Relaxed structures from a DFT study of interstitial Zn at the Ga core of the 30° Shockley partial in GaSb (F-43m)

They can include metastable forms and reference structures, such as a clean host or a free molecule. Learned potentials proposed many of the starting structures, and made any amorphous part.

The defect in the dipole's cell (Ga288Sb288Zn), relaxed in r2SCAN:
577
Lattice="23.1983 -21.2788 1.0439 21.9976 21.2788 -0.9209 0 0 17.3492" pbc="T T T"
Sb 13.513 10.182 -0.387
Ga 31.07 11.065 -0.316
Sb 18.603 6.636 -0.197
Sb 26.125 6.622 -0.167
Ga 21.113 7.51 -0.164
Ga 28.617 7.507 -0.226
Sb 21.083 10.165 -0.176
Sb 28.587 10.157 -0.229
Ga 23.589 11.045 -0.171
Ga 16.039 11.056 -0.248
Sb 16.066 13.721 -0.218
Ga 26.09 14.588 -0.164
Ga 18.67 3.983 -0.126
Ga 26.197 3.969 -0.11
Sb 23.591 13.702 -0.131
Ga 18.59 14.591 -0.14
Sb 26.119 17.243 -0.083
Ga 23.831 0.428 0.047
Sb 18.657 17.249 -0.05
Ga 21.178 18.151 -0.023
Ga 16.46 0.449 0.058
Ga 29.061 -3.123 0.239
Sb 14.017 -0.482 0.15
Ga 14.035 -3.144 0.305
Sb 34.236 -3.874 0.422
Ga 11.608 -6.828 0.501
Ga 34.223 -6.543 0.549
Sb 11.626 -4.214 0.51
Sb 9.076 -7.582 0.64
Ga 6.606 -3.13 0.774
Sb 6.648 -0.452 0.935
Ga 36.756 -3.088 0.954
Ga 4.213 0.482 1.048
Sb 44.595 -0.46 1.187
Ga 42.12 0.445 1.257
Sb 4.565 3.123 1.306
Ga 7.121 3.992 1.376
Sb 36.981 -0.434 1.468
Sb 7.179 6.653 1.479
Ga 37.317 4.052 1.621
Sb 37.352 6.69 1.657
Ga 9.715 7.506 1.692
Sb 12.358 3.045 1.832
Sb 34.835 3.194 1.803
Ga 32.349 7.573 1.803
Sb 32.337 10.209 1.827
Ga 12.258 11.095 1.759
Ga 14.865 3.976 1.949
Sb 14.809 6.635 1.863
Sb 29.879 6.637 1.933
Sb 17.309 10.176 1.934
Ga 27.336 11.038 1.949
Sb 10.365 -0.674 2.005
Ga 29.936 3.983 2.001
Sb 22.37 6.623 2.014
Ga 17.327 7.517 1.956
Ga 24.871 7.503 2.003
Sb 24.839 10.157 1.993
Ga 19.825 11.051 1.991
Sb 19.839 13.708 2.031
Sb 27.329 13.689 1.985
Ga 22.349 14.594 2.049
Sb 32.539 -0.449 2.105
Sb 19.94 3.09 2.066
Sb 27.456 3.084 2.061
Ga 22.441 3.969 2.075
Sb 22.401 17.251 2.138
Ga 24.907 18.151 2.114
Sb 25.128 -0.458 2.209
Ga 20.096 0.441 2.24
Ga 27.62 0.43 2.161
Sb 17.608 -0.451 2.288
Ga 12.734 0.438 2.263
Sb 20.261 -18.168 2.386
Ga 22.766 -17.265 2.35
Sb 22.833 -14.61 2.43
Ga 25.345 -13.722 2.441
Ga 22.829 -6.642 2.44
Sb 22.764 -3.988 2.372
Ga 17.753 -3.104 2.395
Ga 25.266 -3.111 2.375
Ga 17.848 -13.709 2.495
Sb 17.851 -11.06 2.52
Sb 25.37 -11.064 2.472
Ga 20.35 -10.177 2.473
Ga 27.886 -10.182 2.518
Sb 20.327 -7.524 2.457
Sb 27.881 -7.523 2.491
Ga 15.313 -6.661 2.536
Sb 15.271 -4.007 2.483
Sb 30.359 -3.974 2.467
Ga 32.886 -3.077 2.52
Ga 30.4 -6.633 2.569
Ga 10.335 -3.263 2.616
Sb 32.941 -11.093 2.684
Ga 12.847 -10.219 2.661
Sb 12.833 -7.578 2.694
Sb 35.48 -7.508 2.744
Ga 34.831 0.68 2.72
Ga 7.822 -6.713 2.825
Sb 7.84 -4.07 2.887
Ga 38.011 -6.661 2.991
Ga 8.108 0.454 2.995
Sb 38.078 -3.999 3.088
Ga 40.62 -3.136 3.179
Sb 3.05 -0.459 3.221
Ga 0.579 0.456 3.289
Sb 40.904 -0.48 3.417
Sb 8.43 3.069 3.53
Ga 38.447 0.399 3.565
Sb 38.538 3.09 3.738
Ga 36.109 7.557 3.844
Ga 10.997 3.886 3.924
Sb 10.993 6.576 3.894
Ga 33.615 4.152 3.975
Sb 33.59 6.764 3.968
Ga 13.515 7.498 4.007
Sb 13.518 10.175 3.955
Ga 31.086 11.06 4.019
Sb 31.2 3.082 4.147
Sb 18.596 6.629 4.142
Ga 28.627 7.519 4.108
Sb 28.593 10.169 4.107
Ga 16.04 11.056 4.095
Sb 16.063 13.721 4.129
Sb 16.149 3.088 4.161
Ga 18.663 3.973 4.215
Ga 26.199 3.968 4.225
Sb 26.135 6.623 4.168
Ga 21.107 7.507 4.175
Sb 21.084 10.163 4.16
Ga 23.591 11.048 4.166
Sb 23.602 13.706 4.204
Ga 18.585 14.591 4.206
Ga 26.105 14.595 4.172
Ga 31.283 0.399 4.285
Sb 23.709 3.084 4.254
Sb 18.647 17.249 4.306
Sb 26.156 17.254 4.251
Ga 21.163 18.148 4.325
Sb 21.39 -0.452 4.396
Sb 28.809 -0.462 4.381
Ga 16.292 0.444 4.427
Ga 23.875 0.433 4.369
Sb 23.998 -18.16 4.513
Ga 26.52 -17.258 4.527
Ga 21.506 -3.105 4.531
Sb 13.79 -0.476 4.545
Ga 19.022 -17.269 4.574
Sb 19.084 -14.612 4.644
Sb 26.595 -14.602 4.614
Ga 21.584 -13.722 4.608
Sb 21.6 -11.065 4.639
Ga 24.107 -10.181 4.637
Sb 24.09 -7.526 4.618
Ga 26.602 -6.65 4.644
Ga 19.074 -6.645 4.627
Sb 19.015 -3.993 4.563
Sb 26.544 -3.996 4.565
Ga 14.008 -3.125 4.645
Ga 29.056 -3.108 4.601
Ga 29.119 -13.721 4.68
Sb 29.157 -11.057 4.702
Ga 16.603 -10.183 4.7
Sb 16.581 -7.534 4.69
Sb 14.117 -11.089 4.794
Ga 31.684 -10.174 4.826
Sb 31.699 -7.498 4.768
Ga 11.544 -6.651 4.848
Sb 34.247 -3.881 4.776
Ga 34.224 -6.568 4.87
Sb 11.521 -3.981 4.862
Sb 9.069 -7.572 4.977
Ga 6.667 -3.143 5.105
Sb 6.912 -0.476 5.213
Ga 34.89 0.692 5.227
Ga 36.815 -3.092 5.256
Ga 4.412 0.454 5.341
Sb 44.522 -0.462 5.56
Ga 42.049 0.448 5.644
Sb 4.592 3.112 5.633
Sb 37.178 -0.47 5.722
Ga 7.135 3.983 5.694
Sb 7.19 6.647 5.804
Ga 37.343 4.064 5.922
Sb 37.363 6.699 5.991
Ga 9.722 7.502 6.023
Sb 34.872 3.203 6.069
Ga 12.256 11.097 6.093
Sb 12.319 3.026 6.189
Sb 14.798 6.615 6.207
Ga 32.347 7.574 6.167
Sb 32.336 10.21 6.177
Ga 14.846 3.95 6.295
Ga 29.932 3.98 6.296
Sb 22.373 6.623 6.349
Sb 29.875 6.636 6.268
Ga 17.319 7.504 6.296
Ga 24.873 7.502 6.335
Sb 17.308 10.165 6.272
Sb 24.838 10.155 6.329
Ga 19.825 11.043 6.327
Ga 27.334 11.035 6.287
Sb 27.323 13.684 6.329
Sb 32.728 -0.393 6.406
Sb 19.944 3.09 6.401
Sb 27.451 3.084 6.399
Ga 22.444 3.97 6.411
Sb 19.846 13.701 6.366
Ga 22.355 14.592 6.382
Ga 24.92 18.157 6.439
Ga 20.122 0.441 6.538
Ga 27.572 0.43 6.539
Sb 22.416 17.25 6.467
Sb 17.642 -0.456 6.559
Sb 25.094 -0.461 6.571
Sb 20.249 -18.164 6.728
Ga 22.757 -17.262 6.694
Sb 22.767 -3.989 6.713
Ga 17.753 -3.108 6.72
Ga 25.27 -3.112 6.715
Sb 22.828 -14.606 6.77
Ga 17.856 -13.702 6.827
Ga 25.339 -13.713 6.782
Sb 25.37 -11.057 6.81
Ga 20.353 -10.174 6.813
Sb 20.326 -7.522 6.8
Sb 27.888 -7.515 6.83
Ga 22.828 -6.642 6.782
Sb 15.273 -4.012 6.802
Sb 30.375 -3.958 6.81
Ga 12.566 0.422 6.764
Sb 17.854 -11.054 6.86
Ga 27.889 -10.175 6.86
Ga 15.318 -6.665 6.86
Ga 30.41 -6.624 6.91
Ga 32.894 -3.029 6.858
Sb 32.942 -11.097 7.022
Ga 12.846 -10.224 6.96
Sb 12.836 -7.585 6.957
Sb 35.472 -7.503 7.084
Ga 10.305 -3.259 7.141
Ga 7.816 -6.724 7.172
Ga 38.003 -6.657 7.338
Sb 7.816 -4.085 7.262
Sb 38.05 -3.992 7.446
Ga 40.592 -3.122 7.525
Sb 3.105 -0.451 7.487
Ga 7.936 0.48 7.501
Ga 0.629 0.456 7.574
Sb 10.288 -0.667 7.754
Sb 40.782 -0.457 7.802
Sb 8.391 3.092 7.887
Ga 38.301 0.475 7.954
Sb 38.515 3.136 8.083
Sb 10.982 6.583 8.237
Ga 36.105 7.569 8.176
Ga 10.975 3.897 8.274
Ga 33.626 4.029 8.272
Sb 33.617 6.679 8.294
Ga 13.509 7.5 8.344
Sb 13.516 10.176 8.288
Ga 28.618 7.507 8.443
Sb 28.587 10.157 8.443
Ga 16.041 11.052 8.429
Ga 31.072 11.063 8.356
Ga 31.382 0.468 8.539
Sb 16.168 3.086 8.498
Sb 31.17 3.115 8.473
Ga 18.67 3.982 8.549
Sb 18.603 6.635 8.479
Sb 26.126 6.62 8.506
Ga 21.113 7.509 8.512
Sb 21.085 10.164 8.5
Ga 23.59 11.045 8.504
Sb 16.069 13.717 8.463
Sb 23.592 13.701 8.544
Ga 18.592 14.592 8.535
Ga 26.091 14.588 8.512
Sb 23.704 3.081 8.593
Ga 26.196 3.967 8.562
Sb 26.121 17.243 8.593
Sb 18.663 17.251 8.625
Sb 21.339 -0.452 8.746
Sb 28.895 -0.452 8.684
Ga 16.46 0.449 8.734
Ga 23.83 0.429 8.723
Ga 21.183 18.152 8.652
Sb 24.009 -18.16 8.842
Sb 14.017 -0.482 8.825
Ga 19.02 -17.265 8.918
Ga 26.53 -17.261 8.853
Sb 26.6 -14.604 8.942
Ga 21.582 -13.72 8.948
Sb 19.001 -3.988 8.9
Sb 26.556 -3.986 8.904
Ga 21.495 -3.104 8.867
Ga 29.071 -3.102 8.947
Sb 19.08 -14.609 8.984
Ga 29.127 -13.731 9.011
Sb 21.603 -11.064 8.977
Sb 29.158 -11.065 9.039
Ga 16.592 -10.183 9.037
Ga 24.11 -10.178 8.977
Sb 16.565 -7.532 9.03
Sb 24.097 -7.522 8.956
Ga 19.06 -6.642 8.966
Ga 26.609 -6.642 8.984
Ga 14.035 -3.145 8.98
Sb 14.094 -11.062 9.13
Sb 31.691 -7.501 9.112
Sb 34.222 -3.882 9.112
Ga 31.682 -10.178 9.164
Ga 11.607 -6.828 9.175
Ga 34.213 -6.569 9.214
Sb 11.626 -4.215 9.184
Sb 9.077 -7.584 9.314
Ga 6.607 -3.13 9.45
Ga 36.769 -3.063 9.612
Sb 6.65 -0.452 9.611
Ga 4.214 0.482 9.725
Sb 44.589 -0.459 9.867
Ga 42.111 0.445 9.937
Sb 4.565 3.123 9.982
Sb 36.964 -0.413 10.088
Ga 7.121 3.991 10.051
Sb 7.178 6.652 10.154
Ga 37.322 4.061 10.286
Sb 37.354 6.698 10.326
Ga 9.715 7.504 10.368
Ga 12.256 11.096 10.428
Sb 12.358 3.045 10.507
Sb 34.831 3.236 10.463
Sb 14.809 6.635 10.539
Ga 32.353 7.568 10.466
Sb 32.338 10.206 10.499
Ga 14.865 3.976 10.625
Sb 29.879 6.642 10.602
Ga 17.327 7.516 10.632
Sb 17.309 10.175 10.612
Ga 27.337 11.037 10.622
Sb 10.366 -0.675 10.68
Sb 19.94 3.089 10.741
Sb 27.455 3.082 10.734
Ga 29.93 3.99 10.656
Sb 22.371 6.622 10.689
Ga 24.872 7.503 10.676
Sb 24.839 10.156 10.668
Ga 19.825 11.05 10.665
Sb 19.84 13.708 10.706
Sb 27.33 13.687 10.66
Ga 22.349 14.594 10.724
Sb 32.505 -0.459 10.778
Ga 27.622 0.427 10.848
Ga 22.442 3.969 10.751
Sb 22.403 17.251 10.814
Ga 24.908 18.151 10.79
Sb 25.128 -0.458 10.885
Ga 12.734 0.438 10.938
Ga 20.097 0.441 10.916
Ga 22.766 -17.264 11.027
Sb 22.766 -3.987 11.043
Ga 25.269 -3.11 11.05
Sb 17.609 -0.451 10.963
Sb 20.262 -18.167 11.059
Sb 22.833 -14.609 11.105
Ga 25.344 -13.722 11.117
Sb 25.369 -11.064 11.148
Ga 20.351 -10.175 11.147
Sb 20.328 -7.523 11.13
Ga 22.83 -6.641 11.115
Ga 17.753 -3.104 11.07
Ga 17.85 -13.705 11.167
Sb 17.852 -11.056 11.194
Ga 27.885 -10.182 11.196
Sb 27.88 -7.523 11.17
Ga 15.313 -6.661 11.21
Sb 15.271 -4.008 11.157
Sb 30.356 -3.973 11.164
Ga 32.885 -3.081 11.231
Ga 34.8 0.704 11.185
Ga 12.847 -10.22 11.333
Ga 30.397 -6.634 11.258
Ga 10.336 -3.264 11.291
Sb 32.94 -11.095 11.363
Sb 12.833 -7.578 11.368
Sb 35.475 -7.507 11.419
Ga 7.823 -6.714 11.5
Sb 7.841 -4.072 11.563
Ga 38.005 -6.654 11.663
Ga 8.11 0.454 11.67
Sb 38.068 -3.99 11.759
Ga 40.613 -3.134 11.845
Sb 3.051 -0.46 11.897
Ga 0.579 0.455 11.965
Sb 40.869 -0.475 12.092
Ga 38.401 0.407 12.209
Sb 8.431 3.07 12.205
Sb 38.534 3.095 12.406
Ga 36.113 7.561 12.515
Ga 10.997 3.887 12.599
Ga 33.595 4.17 12.609
Sb 10.993 6.577 12.57
Sb 33.591 6.779 12.647
Sb 13.514 10.182 12.629
Ga 13.513 7.504 12.681
Ga 31.088 11.059 12.691
Sb 16.149 3.089 12.837
Sb 31.184 3.111 12.813
Sb 18.596 6.629 12.817
Sb 26.135 6.624 12.842
Ga 21.107 7.507 12.85
Ga 28.626 7.519 12.78
Sb 21.084 10.164 12.835
Sb 28.594 10.169 12.781
Ga 23.591 11.047 12.84
Ga 16.036 11.061 12.767
Sb 16.057 13.727 12.803
Ga 26.105 14.594 12.847
Ga 31.28 0.444 12.946
Sb 23.711 3.084 12.929
Ga 18.664 3.973 12.89
Ga 26.201 3.969 12.898
Sb 23.602 13.705 12.879
Ga 18.581 14.592 12.877
Sb 26.156 17.253 12.926
Ga 23.878 0.433 13.047
Sb 18.64 17.25 12.974
Ga 21.158 18.148 12.997
Sb 21.392 -0.452 13.071
Sb 28.82 -0.469 13.064
Ga 16.293 0.445 13.102
Sb 23.998 -18.161 13.188
Ga 19.024 -17.269 13.246
Ga 26.52 -17.258 13.203
Sb 19.016 -3.992 13.236
Sb 26.542 -3.992 13.238
Ga 21.508 -3.105 13.204
Sb 13.791 -0.476 13.219
Sb 19.082 -14.612 13.317
Sb 26.595 -14.602 13.289
Ga 21.583 -13.722 13.282
Sb 21.598 -11.065 13.313
Ga 24.105 -10.181 13.312
Sb 24.088 -7.526 13.293
Ga 19.075 -6.645 13.301
Ga 26.599 -6.648 13.324
Ga 14.008 -3.125 13.32
Ga 29.056 -3.122 13.316
Ga 29.119 -13.719 13.356
Sb 29.157 -11.056 13.379
Ga 16.604 -10.181 13.374
Sb 16.581 -7.532 13.364
Sb 14.118 -11.085 13.468
Ga 31.682 -10.164 13.502
Sb 31.698 -7.49 13.454
Ga 11.545 -6.651 13.522
Ga 34.221 -6.54 13.535
Sb 11.522 -3.981 13.537
Sb 34.216 -3.871 13.482
Sb 9.07 -7.573 13.652
Ga 34.841 0.724 13.684
Ga 6.667 -3.143 13.779
Ga 36.77 -3.102 13.918
Sb 6.915 -0.477 13.887
Ga 4.415 0.454 14.015
Sb 44.512 -0.462 14.231
Ga 42.037 0.448 14.31
Sb 4.593 3.112 14.308
Sb 37.122 -0.458 14.397
Ga 7.136 3.985 14.369
Sb 7.191 6.649 14.478
Ga 37.355 4.066 14.595
Sb 34.865 3.234 14.732
Sb 37.363 6.702 14.665
Ga 9.722 7.507 14.698
Ga 32.343 7.581 14.844
Ga 12.254 11.111 14.767
Sb 12.319 3.027 14.864
Sb 14.796 6.619 14.881
Sb 29.873 6.644 14.945
Sb 17.305 10.168 14.945
Sb 32.336 10.216 14.854
Sb 32.711 -0.426 15.046
Ga 14.845 3.953 14.969
Ga 29.927 3.991 14.977
Sb 22.373 6.623 15.023
Ga 17.318 7.507 14.969
Ga 24.873 7.502 15.01
Sb 24.838 10.155 15.004
Ga 19.823 11.045 15.001
Ga 27.335 11.033 14.963
Sb 19.843 13.703 15.038
Sb 27.323 13.683 15.004
Sb 19.946 3.09 15.076
Sb 27.45 3.085 15.075
Ga 22.446 3.97 15.086
Ga 22.353 14.592 15.055
Sb 22.411 17.25 15.14
Ga 24.917 18.157 15.113
Sb 17.642 -0.456 15.234
Sb 25.099 -0.461 15.248
Ga 20.122 0.441 15.212
Ga 27.581 0.43 15.216
Sb 20.246 -18.167 15.401
Ga 22.755 -17.264 15.368
Sb 22.826 -14.609 15.444
Sb 22.764 -3.989 15.388
Ga 17.755 -3.108 15.394
Ga 25.267 -3.113 15.389
Ga 12.567 0.423 15.438
Ga 17.857 -13.703 15.501
Ga 25.336 -13.716 15.456
Sb 17.854 -11.054 15.535
Sb 25.367 -11.06 15.485
Ga 20.353 -10.175 15.488
Ga 27.884 -10.176 15.534
Sb 20.326 -7.523 15.475
Sb 27.887 -7.519 15.504
Ga 15.319 -6.664 15.535
Ga 22.827 -6.643 15.456
Sb 15.274 -4.011 15.476
Sb 30.411 -3.937 15.487
Ga 12.848 -10.223 15.635
Sb 12.837 -7.583 15.633
Ga 30.393 -6.589 15.583
Zn 32.904 -3.04 15.561
Sb 32.942 -11.092 15.696
Sb 35.464 -7.49 15.757
Ga 7.816 -6.724 15.846
Ga 10.305 -3.259 15.816
Sb 7.816 -4.085 15.936
Ga 37.993 -6.645 16.009
Sb 38.036 -3.979 16.113
Ga 40.583 -3.131 16.195
Sb 3.104 -0.452 16.157
Ga 0.628 0.456 16.242
Ga 7.937 0.481 16.175
Sb 10.289 -0.667 16.428
Sb 40.785 -0.468 16.472
Ga 38.306 0.465 16.649
Ga 34.949 0.842 16.643
Sb 8.392 3.092 16.562
Sb 38.507 3.132 16.764
Ga 10.975 3.899 16.948
Sb 10.983 6.585 16.91
Ga 36.114 7.573 16.856
Ga 33.61 4.058 16.98
Sb 33.62 6.702 16.975
Ga 13.508 7.505 17.018
Ga 31.386 0.473 17.204
Sb 16.168 3.086 17.172
Sb 31.163 3.121 17.154
Sb 23.705 3.081 17.269
Sb 21.34 -0.452 17.42
Sb 28.901 -0.463 17.359
Sb 24.009 -18.161 17.515
Ga 26.53 -17.26 17.527
Ga 21.495 -3.104 17.542
Ga 19.019 -17.27 17.593
Sb 26.601 -14.604 17.616
Ga 21.58 -13.724 17.623
Sb 24.094 -7.525 17.631
Ga 19.062 -6.642 17.641
Sb 19.002 -3.988 17.576
Sb 26.544 -3.988 17.581
Sb 19.076 -14.613 17.659
Ga 29.127 -13.729 17.685
Sb 21.6 -11.067 17.652
Sb 29.16 -11.062 17.711
Ga 16.595 -10.182 17.713
Ga 24.107 -10.181 17.651
Sb 16.566 -7.531 17.706
Ga 26.605 -6.644 17.654
Sb 14.096 -11.059 17.807
Ga 31.683 -10.164 17.835
Sb 31.699 -7.488 17.774
